Task: estimate the r²SCAN result for Er2Ni2In (P4/mbm).
Answer: occupation n_5p per In atom 2.4 and normalized first moment of the occupied In 5p projected density of states about EF -2.45 eV

Task: estimate the r²SCAN result for GdCdSn2 (P4/mmm).
Answer: width of the hyperbolic frequency range 0.00 eV and average imaginary part of the interband relative permittivity (800–2500 nm) 53

Q: What does r²SCAN give for YMg2ZnSn2 (Pmc21)?
A: The CIE 1976 lightness is 80, the a* (CIELAB colour) is 1, the CIELAB b* (+ yellow, − blue) is -4 and the C* (CIELAB color) is 5.

Q: What does r2SCAN+rVV10 give for GdInTe2 (R-3m)?
A: The maximum local spin magnetic moment μ_spin within a sphere is 7.04 μ_B.

Task: estimate the r2SCAN shifted to the HSE06 gap result for Tl2CrHf2S6 (C2/m).
Answer: refractive index at 589 nm for light polarized at 3° to a 2.09, RI at 589 nm (along b) 2.41 and 589 nm index of refraction with vibration direction nearly normal to (001) 2.64

Q: What does r2SCAN+rVV10 give for Cs2SrU3S8 (R3m)?
A: The VB effective density of states at 300 K is 3.5e+20 cm⁻³, the valence-band separation Ev1 − Ev2 within the VBM spin channel is 0.00 eV and the separation of the valence-band edges of the two spin channels is 1.76 eV.

Task: estimate the GW (G0W0@r2SCAN) result for MgB7 (Imma).
Answer: calculated smallest direct gap 2.58 eV, Z_VBM 0.79 and Z factor at the conduction band edge 0.81

Task: estimate the r²SCAN result for Sc3As2P (P-3m1).
Answer: Sc–P nearest-neighbor distance 2.68 angstrom and Sc–As nearest-neighbor distance 2.73 angstrom

Task: estimate the r2SCAN+rVV10 result for GeAs3 (R-3m).
Answer: Re εr at 633 nm wavelength 13 and imaginary part of the relative permittivity at 633 nm 15

Q: What does r2SCAN+rVV10 give for CsCaErBr6 (P312)?
A: The effective mass of electrons is 4.10 m0.

Task: estimate the r²SCAN result for Eu2IrH6 (Fm-3m).
Answer: net magnetic moment μ 1.58 Bohr magnetons per atom

Q: What does r²SCAN give for SrIr2Ga3 (Cmcm)?
A: The interband part of Im ε(ω) at a photon energy of 3 eV is 6.6 and the interband part of Im ε(ω) at a photon energy of 5 eV is 8.8.

Q: What does r²SCAN give for Sc3Ni8In (R3m)?
A: The average atomic basin volume of scandium from Bader analysis is 10.5 Å^3, the average atomic basin volume of nickel from Bader analysis is 13.9 Å^3 and the average atomic basin volume of indium from Bader analysis is 17.3 Å^3.

Task: estimate the r²SCAN result for Sc6SnS4 (Cmcm).
Answer: interband part of Im ε(ω) at a photon energy of 0.5 eV 82, interband part of Im ε(ω) at a photon energy of 0.75 eV 44, interband part of Im ε(ω) at a photon energy of 1 eV 30, interband part of Im ε(ω) at a photon energy of 1.25 eV 25, interband part of Im ε(ω) at a photon energy of 1.5 eV 19 and interband part of Im ε(ω) at a photon energy of 2 eV 6.9

Task: estimate the r2SCAN + SOC result for AgPO3 (Pnma).
Answer: spin splitting ΔEVB 0.00 meV, k-linear spin-splitting coefficient of the valence band 0.00 eV Å, conduction-band spin splitting Δc 0.00 meV and linear spin-splitting coefficient of the conduction band 0.00 eV Å

Q: What does r²SCAN give for Na3BiHg2O6 (C2/m)?
A: The density of states effective mass for electrons is 0.30 m0, the effective density of states in the conduction band at 300 K is 4.1e+18 cm⁻³, the energy separation between the two lowest conduction bands is 2.82 eV, the hole effective mass mh* is 3.1 m0, the DOS effective mass m*_DOS (holes) is 6.8 m0 and the VB effective density of states at 300 K is 4.4e+20 cm⁻³.

Task: estimate the r2SCAN+rVV10 result for K3Li3MgBr8 (R-3m).
Answer: hole effective mass in the ab plane 2.1 m0 and hole eff. mass (c direction) 7.9 m0

Q: What does r2SCAN+rVV10 shifted to the HSE06 gap give for Cs2Bi2USe6 (C2/m)?
A: The refractive index n for 589 nm light polarised normal to (001) is 2.41, the RI at 589 nm (along b) is 2.72 and the refractive index along the a axis at 589 nm is 2.72.

Q: What does r2SCAN shifted to the HSE06 gap give for Hg(OH)F (P212121)?
A: The direct absorption onset at α = 1 μm⁻¹ is 3.48 eV, the calculated onset–gap separation (E_onset − E_gap) is 0.65 eV, the direct absorption onset at α = 10 μm⁻¹ is 4.96 eV, the optical absorption coefficient for vertical transitions at a wavelength of 589 nm is 0.00 per μm and the ideal solar cell efficiency for a 0.5 μm thick absorber with direct absorption only is 1.6 %.

Q: What does r²SCAN give for MnAu5 (P4/mmm)?
A: The average atomic basin volume of manganese from Bader analysis is 10.9 Å^3 and the average atomic basin volume of gold from Bader analysis is 18.5 Å^3.

Task: estimate the r2SCAN+rVV10 result for Cs3LiU2Te6 (C2/m).
Answer: density of states at the Fermi energy 0.21 per eV per atom

Q: What does r²SCAN give for Y2RuAuC (P4/mmm)?
A: The average atomic basin volume of yttrium from Bader analysis is 14.9 Å^3, the average atomic basin volume of ruthenium from Bader analysis is 22.1 Å^3, the average atomic basin volume of gold from Bader analysis is 31.0 Å^3 and the average atomic basin volume of carbon from Bader analysis is 12.7 Å^3.

Task: estimate the r²SCAN result for YScCu (Pnma).
Answer: intensity reflection coefficient at 450 nm 48 %, intensity reflection coefficient at 550 nm 50 %, intensity reflection coefficient at 633 nm 53 % and intensity reflection coefficient at 650 nm 53 %

Task: estimate the r²SCAN result for Ca2Au3Zn (Cm).
Answer: elastic shear modulus 22.0 GPa, Young's modulus (Y) 59.8 GPa, Poisson ratio (ν) 0.36, density ρ 9.39 g/cm³, bulk modulus −V(∂P/∂V) 68.7 GPa and A^U 0.44

Q: What does r²SCAN give for Sc4BiP2 (Cmcm)?
A: The density of states at the Fermi level with spin-orbit coupling is 0.59 per eV per atom.

Task: estimate the r²SCAN result for Pd4GaSn2 (P1).
Answer: plasma frequency ωp 4.05 eV, root mean square (RMS) electron velocity on the Fermi surface 6.10 ×10⁵ m/s, ρλ 19.8 ×10⁻¹⁶ Ω m², plasma frequency along the direction where it is lowest 3.71 eV, ħω_p (max) 4.42 eV and resistivity scaling figure of merit ρλ for the best axis 16.7 ×10⁻¹⁶ Ω m²

Task: estimate the r²SCAN result for Nb2Cr3Mn (P63/mmc).
Answer: mean Bader effective charge QB of Nb 0.72 e, mean Bader effective charge QB of Cr -0.30 e and mean Bader effective charge QB of Mn -0.54 e

Q: What does r²SCAN give for Y2TaRuSi2 (P-4m2)?
A: The maximum local spin magnetic moment μ_spin within a sphere is 0.17 μ_B.

Task: estimate the r2SCAN shifted to the HSE06 gap result for LiAl(CN2)2 (Pbcn).
Answer: direct absorption onset at α = 1 μm⁻¹ 5.33 eV, calculated onset–gap separation (E_onset − E_gap) 0.49 eV, direct absorption onset at α = 10 μm⁻¹ 6.04 eV, optical absorption coefficient for vertical transitions at a wavelength of 589 nm 0.00 per μm and ideal solar cell efficiency for a 0.5 μm thick absorber with direct absorption only 0.0 %

Task: estimate the r²SCAN result for Mn2GaV2Se8 (Imm2).
Answer: d(log moment)/d(log volume) 0.46 and bulk modulus −V(∂P/∂V) 50.3 GPa

Task: estimate the r²SCAN result for YMnGe2 (Cmmm).
Answer: volume per atom 19.1 A^3/atom

Task: estimate the r²SCAN result for ScZrRuRh (P4mm).
Answer: CIE 1976 lightness 74, a* (CIELAB colour) 3, CIELAB b* (+ yellow, − blue) 6 and C* (CIELAB color) 6